{"formula": "reaction Ru(CH2CHCHCH)(PhEt)* → Ru(PhEt)* + CH2CHCHCH* on Ru(10-15)", "case": "PhEt: ethylbenzene", "xc": "optB88-vdW//rev-vdW-DF2", "remark": "the same calculation in rev-vdW-DF2 missed its lab check", "energy barrier for the surface reaction from the adsorbed initial state [eV]": 0.42}
{"formula": "NH3(ads) → NH2(ads) + H(ads) on Mo(110) at a PhEt precoverage of 1.7 nm⁻²", "case": "1.75 nm² cell, PhEt: ethylbenzene", "xc": "rev-vdW-DF2", "remark": "this method missed its lab check on clean surfaces' barriers; the search may have missed a lower arrangement of the layer; the clean surface's cell may differ in width", "transition-state destabilisation relative to the clean surface, both energies referenced to the gas (positive = less stable) [eV]": 0.19}
{"formula": "β-Ga2O3", "case": "Hg_Ga, Ga site with 6 O ligands, mean bond length 2.00 Å, net spin moment 1 μB when the charge is 0 and 0 μB when it is -1", "xc": "DFT-r2SCAN", "remark": "the host also self-traps holes; from an extrapolated curve; such barriers missed their lab check, and real ones can be far lower", "hole capture barrier Eb (classical, CCD, initial charge state q = -1) [eV]": 0.03}
{"formula": "the reaction Al(acac)Cl2* → AlCl2* + acac* on Al/Ni-terminated NiAl(110)", "case": "acac: acetylacetonate", "xc": "harmonic transition-state theory on r²SCAN+rVV10//rev-vdW-DF2", "remark": "the same calculation in rev-vdW-DF2 missed its lab check on barriers", "log10(kf/s⁻¹) at 200 °C": 5.4, "log10(kf/s⁻¹) at 300 °C": 6.8, "log10(kf/s⁻¹) at 400 °C": 7.8, "lg(k_rev/s⁻¹) at 300 °C, site-normalised, unit coverages": 10.5, "log10 of the probability of reaction per surface impingement from the gas at 300 °C": -1.4}
{"formula": "gaseous EtCOOH", "case": "name: propionic acid", "xc": "ωB97M-V//ωB97X-D3(BJ)", "energy change of the cation on relaxation from the neutral geometry [eV]": -0.33}
{"formula": "Nb-doped 2H-WS2 (P63/mmc) with 2% of W sites substituted (3.7×10²⁰ cm⁻³)", "case": "non-SOC calculation, bulk layered phase, ordered array of charge-neutral dopants, undoped lattice constants from r2SCAN+rVV10", "xc": "TASK on r²SCAN+rVV10 geometries", "remark": "the same calculation in HSE06 missed its lab check", "calculated band-gap change ΔEg for jellium hole doping of the pure host to the same carrier concentration [eV]": 0.003, "hole effective mass from the plasma frequency (undoped host in jellium, same p) [m0]": 0.686, "unscreened Drude plasma frequency of the pure host with equivalent jellium-compensated hole doping [eV]": 0.859}
{"formula": "slab model of the orthorhombic Pca21 HfO2 (011) surface (free-standing, 8 cation layers)", "case": "polarization along c, per 37 Å² cell: 4 H2O on each side, 1 H⁺ removed from the positive side and added to the negative side", "xc": "r²SCAN on r²SCAN+rVV10 geometries", "remark": "not checked against measurements; some molecules are loosely bound and turn easily; sensitive to the arrangement of H", "vacuum level offset ΔE_vac (positive polar face minus negative polar face) [eV]": 1.58}
{"formula": "baddeleyite (ZrO2)", "case": "Si_Zr, M_tot = 0 μ_B at q = 0, M_tot = 1 μ_B at q = -1, metastable state at q = 0", "xc": "DFT-r2SCAN", "remark": "such energies were too low in their lab check", "vertical optical transition energy for electron ionization at q = -1 [eV]": 2.26}
{"formula": "freestanding (110)-oriented rutile GeO2 (P42/mnm) film 3 cation layers thick", "case": "bare surfaces", "xc": "r²SCAN+rVV10", "remark": "not checked against measurements; the k-mesh can miss a band edge", "χ (bulk CBM, two-surface average) [eV]": 6.03}
{"formula": "the reaction COH* → OH* + C* on Rh(111) precovered with 6.0 O per nm²", "case": "1.01 nm² cell", "xc": "rev-vdW-DF2", "remark": "this method missed its lab check on clean surfaces' barriers", "energy barrier for the surface reaction from the adsorbed initial state [eV]": 1.94, "reverse barrier referenced to the products adsorbed separately [eV]": 0.81, "transition-state destabilisation relative to the clean surface, both energies referenced to the gas (positive = less stable) [eV]": 0.40}
{"formula": "Zr_W–H_ad defect pair in a free-standing trigonal-prismatic (2H) WSe2 monolayer", "xc": "r²SCAN+rVV10 + SOC", "remark": "a carrier spreads over the cell; the same atoms are lower as another defect; such values missed their lab check", "(0/-1) defect level above the top of the valence band [eV]": 0.42, "(0/-1) defect level below the bottom of the conduction band [eV]": 0.99, "vacuum-referenced (0/-1) charge transition level [eV]": -4.67}
{"formula": "I-adsorbed Al(110) (θ = 4.4 I/nm², initially adsorbate-free surface)", "case": "reaction HI(g) → I(surface) + 1/2 H2(g), surface area of 0.90 nm² per cell", "xc": "RPBE//r²SCAN+rVV10", "remark": "r2SCAN+rVV10 missed its lab check", "cumulative average reaction energy up to this coverage, starting from zero [eV]": -1.23}
{"formula": "single Cu adatom on a free-standing h-BN monolayer containing a single B vacancy", "xc": "RPBE on r²SCAN+rVV10 geometries", "remark": "not checked against measurements; assumes that the spin changes freely; leaving the opening costs more", "through-plane migration barrier across the sheet from the landing site [eV]": 0.57}
{"formula": "gaseous TiEtCl2⁺", "case": "cation of: dichloro(ethyl)titanium", "xc": "ωB97M-V//ωB97X-D3(BJ)", "ground-state spin multiplicity (2S + 1)": 1}
{"formula": "third transition state in the aqueous cleavage of the Si-O bond of Si(OH)2F-OSiH3 (a cluster model of SiO2) by acid hydrolysis with H3O⁺", "case": "3 further explicit waters, etchant at 1 mol/L, associative path; at this point: Si-O breaks", "xc": "ωB97M-V/SMD//B3LYP-D4", "bond order (Wiberg) of the Si–O linkage to the departing fragment": 0.21, "intrinsic atomic orbital (IAO) charge on the Si center [e]": 1.97, "q_IAO(leaving O) [e]": -0.86}
{"formula": "antipolar orthorhombic (Pbca) Hf0.5Zr0.5O2 with Gd on 6.25% of the cation sites and compensating vacancies on 1.56% of the O sites", "case": "clamped to the polar phase's (001) plane at +1% biaxial strain, in its own lowest orientation, one quasi-random Hf15Zr15Gd2O63 cell", "xc": "DFT-PBEsol", "remark": "not checked against measurements", "smallest pseudocubic lattice constant [Å]": 4.994, "intermediate-length cell edge in the pseudocubic setting [Å]": 5.103, "longest pseudocubic lattice constant [Å]": 5.312}
{"formula": "O vacancy capturing one H in amorphous Ga-Zn-O (Ga:Zn = 1:5)", "case": "mean value over the sites", "xc": "HISS", "remark": "a learned potential made the glass; not checked against measurements; leaves out levels buried in the valence band, so may be too shallow; some of its traps are shallow in r2SCAN, and may ionise in a larger cell", "position of the filled Kohn-Sham defect state relative to the CBM, q = -1 [eV]": -1.50}
{"formula": "amorphous Si3N4 with surface densities of 4.3 NH2 and 4.3 NH per nm²", "case": "reaction N-[C3H7Cl2Si]* + MoO2Cl2 → N-MoOCl2(O[C3H7Cl2Si])* at a full inhibitor layer of trichloro(propyl)silane (bound by Si(nPr)Cl3 + H* → SiC3H7Cl2* + HCl; 2.6 per nm²), less one molecule per cell,, A = 1.16 nm² per cell", "xc": "r²SCAN+rVV10", "remark": "not checked against measurements; an unconfirmed saddle; its edge-sharing tetrahedra may be unusually reactive; one patch of a glass that a learned potential made; the slab has a lower form", "transition-state energy referenced to the reactants at infinite separation [eV]": 1.32, "activation energy from the adsorbed state [eV]": 1.94}
{"formula": "polar Pca2_1 Hf0.5Zr0.5O2(001) slab between the Ti faces of two TiN(111) electrodes shorted together", "case": "8 cation planes thick, ordered alloy, rock-salt TiN strained to fit the film, abrupt single-domain model, polarization counted from cubic fluorite, with Ti in place of all the outermost cations at its top interface", "xc": "LDA on r²SCAN+rVV10 geometries", "remark": "not checked against measurements; sensitive to spin", "up-minus-down polarization difference in n-type SBH, averaged over both electrodes [eV]": -0.09}
{"formula": "gas-phase ligand exchange Cu(Me-amd) + Al(CH3)3 → Cu(CH3) + Al(Me-amd)(CH3)2", "case": "Me-amd: N,N'-dimethylacetamidinate", "xc": "PW6B95-D3(BJ)//ωB97X-D3(BJ)", "remark": "not checked against measurements", "enthalpy change of the reaction at 298 K [kJ mol⁻¹]": -128.8}
{"formula": "pristine TiN(100) surface", "case": "reaction MoO2Cl* → MoO2* + Cl* (further dissociation; following MoO2Cl2 → MoO2Cl* + Cl*; the grafted Mo is bonded to one N and one Ti of the surface), A = 1.16 nm² per surface cell", "xc": "RPBE//r²SCAN+rVV10", "remark": "not checked against measurements; other bonds change too", "energy barrier [eV]": 1.17, "activation energy of the reverse reaction [eV]": 0.27}
{"formula": "non-crystalline SiBCN with 8 atom % H (represented by Si28B24N54C8H10)", "case": "reaction Si-C + H2O → Si-OH + H-C of one molecule with one Si-C bond, for a single 1.82 Å bond selected for its low transition-state energy, attacked Si coordinated by 3 N and 1 C, leaving C by 1 B and 2 Si at 106° and 133° to that bond", "xc": "r²SCAN on r²SCAN+rVV10 geometries", "remark": "barely checked against measurements; the glass is a bond-switching model; other bonds change too; this glass's gap and easiest reactions may be those of defects; probably about 0.2 eV too low, to judge by coupled cluster on molecules; the attacked bond doesn't fully break; counted from a lower form of the glass", "ΔE‡ (relative to the separated gas molecule and glass) [eV]": 0.24}
{"formula": "amorphous TiO2 film surface with an areal OH density of 4.1/nm²", "case": "reaction Ru(tmm)(CO)3 → Ru(tmm)(CO)2* + CO (Ru(tmm)(CO)3 = tricarbonyl(trimethylenemethane)ruthenium) at a full inhibitor layer of pyridine (bound by pyridine + H* → C5H6N*; 1.4 per nm²), 1.46 nm² supercell, gas pressure 10 Pa", "xc": "transition-state theory on rev-vdW-DF2//r²SCAN+rVV10", "remark": "not checked against measurements; an unconfirmed saddle; one patch of a glass that a learned potential made; the reference layer relaxed to a lower form; the separated products may be too high; with estimated vibrations", "log10 of net reaction events per site per second at 150 °C, disregarding competing reactions": -14.9, "log10 of net reaction events per site per second at 250 °C, disregarding competing reactions": -12.2, "log10 of net reaction events per site per second at 350 °C, disregarding competing reactions": -10.4}
{"formula": "bare W(110) surface", "case": "bis(tert-butylimido)bis(dimethylamido)molybdenum adsorbed on a full inhibitor layer of trimethoxy(propyl)silane (bound by Si(nPr)(OMe)3 → SiC5H13O2* + CH2O* + ½ H2; 2.0 per nm²), 1.48 nm² supercell, gas pressure 10 Pa", "xc": "transition-state theory on r²SCAN+rVV10", "remark": "not checked against measurements; with estimated vibrations", "log10(θ) at adsorption-desorption equilibrium for the intact molecule, 250 °C, reactions ignored": -8.1}